First-principles data

r2SCAN+rVV10 predicts that Ga (010) bonded to Sc₂O₃ (110) (remark: this method failed a lab check: a work of adhesion's change between two substrates) has a work of separation of 0.87 J/m², a work of adhesion (at most twice the metal's surface energy) of 0.87 J/m² and a contact angle of 110 degrees. r2SCAN+rVV10 with HSE06 band edges gives P-4m2 AlInAs2(112) [zincblende (110)] on F-43m LiZnN(110) a valence offset (film less substrate) of 0.37 eV and a conduction offset (film less substrate) of -0.13 eV. r2SCAN+rVV10 with HSE06 band edges gives the NiAs (101̄0) [P6₃/mmc]/PbS (110) [Fm3̄m] interface (remark: this method failed a lab check: a barrier's change between two metals on one substrate) a hole barrier of 0.39 eV. r2SCAN+rVV10 gives Ni(111) on HfO2(111) (baddeleyite structure) (remark: this method failed a lab check: a work of adhesion's change between two substrates) a work of separation of 1.51 J/m², a work of adhesion (at most twice the metal's surface energy) of 1.51 J/m² and a contact angle of 113 degrees. r2SCAN+rVV10 predicts that the Nb₅Si₃ (100) [I4/mcm]/Y₂Si₂O₇ (110) [C2/m] interface (remark: this method failed a lab check: work of separation) has a work of separation of 1.54 J/m². r2SCAN+rVV10 with HSE06 band edges gives F-43m GaN(100) on Cmcm InBr(010) a valence offset (film less substrate) of -1.10 eV and a conduction offset (film less substrate) of 0.60 eV. r2SCAN+rVV10 with HSE06 band edges gives the LaGa₂ (101̄2) [P6/mmm]/Cu₂ZnSiTe₄ (001) [I4̄2m] interface (remark: this method failed a lab check: a barrier's change between two metals on one substrate) an electron barrier of 0.41 eV and a hole barrier of 0.47 eV. r2SCAN+rVV10 predicts that the SrPd₅ (112̄1) [P6/mmm]/Ti₃Al (0001) [P6₃/mmc] interface has a work of separation of 4.22 J/m², a shortest distance across of 2.43 Å and a contact potential of 0.08 eV. r2SCAN+rVV10 predicts that the ScAl₃ (111) [Pm3̄m]/HfS₂ (0001) [P3̄m1] interface (remark: this method failed a lab check: work of separation) has a work of separation of 0.66 J/m². r2SCAN gives IrSn2 on diamond(001) an interface energy of 4.71 J/m². r2SCAN+rVV10 gives the Na₂PtO₂ (011) [Immm]/4H SiC (101̄0) interface a work of separation of 1.86 J/m², a shortest distance across of 1.70 Å and an interface dipole of -2.48 eV. r2SCAN+rVV10 predicts that the Ba₂CaWO₆ (110) [I4/m]/PbTiO₃ (100) [Pm3̄m] interface has a work of separation of 1.49 J/m², a shortest distance across of 1.96 Å and an interface dipole of -0.78 eV. r2SCAN+rVV10 predicts that Ru (0001) bonded to KBr (001) (remark: this method failed a lab check: a work of adhesion's change between two substrates) has a work of separation of 0.54 J/m², a work of adhesion (at most twice the metal's surface energy) of 0.54 J/m² and a contact angle of 147 degrees. r2SCAN+rVV10 predicts that R-3 La4Ti3O12(0001) on R-3 Te4O9(0001) has a work of separation of 0.93 J/m², a shortest distance across of 2.65 Å and an interface dipole of -0.92 eV. r2SCAN predicts that crystalline HfTiN₂ in contact with amorphous Al₂O₃, with 7 interfacial O atoms per nm² (remark: a learned potential made the glass) has a work function of the parted electrode of 4.939 eV. r2SCAN+rVV10 with HSE06 band edges gives a GaP (100) [F4̄3m]/Ag₂ZnSnS₄ (001) [I4̄2m] heterostructure a valence offset (film less substrate) of 1.15 eV and a conduction offset (film less substrate) of 2.04 eV. r2SCAN gives Al₃Pt in contact with amorphous Al₂O₃ (remark: a learned potential made the glass) a work function of the parted electrode of 4.158 eV and a unrelaxed work of separation of 1.889 J/m². r2SCAN+rVV10 with HSE06 band edges gives the CuAl₂ (101) [I4/mcm]/ScN (100) [Fm3̄m] interface (remark: this method failed a lab check: a barrier's change between two metals on one substrate) an electron barrier of -0.20 eV and a hole barrier of 1.12 eV. r2SCAN+rVV10 with HSE06 band edges gives Pmmn Cu3Al(100) on R3m InSe(0001) (remark: this method failed a lab check: a barrier's change between two metals on one substrate) an electron barrier of -0.13 eV and a hole barrier of 1.26 eV. HSE06 predicts that B in place of Ge at the interface of GeO2 on Ge(111) (1.79×10¹⁴ per cm²) (remark: energies inside the insulator are largely the cost of charging the slab; an idealized interface; this method failed its lab check) has an energy relative to the main interface site (in place of Ge, in the interior of Ge) of 1.81 eV and an energy relative to the main interface site (in place of Ge, in the interface) of 0.00 eV. r2SCAN+rVV10 with HSE06 band edges gives a RuAl₂ (111) [Fddd]/SiO₂ (101) [I4̄2d] heterostructure a valence offset (film less substrate) of 5.96 eV and a conduction offset (film less substrate) of -1.27 eV. r2SCAN+rVV10 predicts that the Th₃N₄ (0001) [R3̄m]/Al₄C₃ (0001) [R3̄m] interface has a work of separation of 0.86 J/m², a shortest distance across of 2.03 Å and an interface dipole of -0.04 eV. r2SCAN predicts that H in Ir at 550 K has a free energy of segregation to grain boundaries of -0.563 eV, a segregation energy at the deepest site of -0.922 eV and a volume added per dissolved atom of 2.617 Å³. r2SCAN+rVV10 gives the MoSi₂ (001) [I4/mmm]/SrCO₃ (101) [Pnma] interface a shortest distance across of 1.81 Å and an interface dipole of 1.55 eV.